DFT results

PBEsol run on cubic Rb3Bi (Fm-3m) finished: formation energy = -0.33 eV per atom
vdW-DF2 run on TiSn3S4Se4 (Pm), Sn-site Bi (Bi_Sn) (site 3 of 3), substitution level 1/6 finished: calculated gap between filled and empty levels = 0.000 eV